DFT results

Task: estimate the HISS result for O-deficient site (V_O) with added S close to the a-La2O3/a-SiO2 interface (0.5 Å into the amorphous La2O3 from interface 1) (remark: one site in one model; the glass itself may hold the carrier; includes a wider rearrangement of the stack; its depth differs with its charge; the same calculation in HSE06 missed its lab check).
Answer: transition level above valence band of amorphous La2O3 (0/-2) 4.68 eV

Task: estimate the DFT-r2SCAN result for oxygen vacancy (V_O) close to the interface between amorphous La2O3 and amorphous HfO2 (2.2 Å into the amorphous HfO2 from interface 2, at a site bonded to 4 Hf) (remark: one site in one model; a metastable level in HSE06; the glass itself may hold the carrier; the defect moves or rebonds away from this site; not converged with the cell's size; a lower structure may be missing; the same calculation in HSE06 missed its lab check).
Answer: transition level above valence band of amorphous La2O3 (+2/+1) 3.18 eV